RPBE predicts that Ti at the (101̄1)[12̄10] symmetric tilt grain boundary of hcp Ru (A = 0.66 nm² per solute) (remark: the same calculation in r2SCAN missed its lab check) has a min E_seg vs. substitutional solute in bulk Ru (E_seg < 0: segregation favored) of -0.25 eV.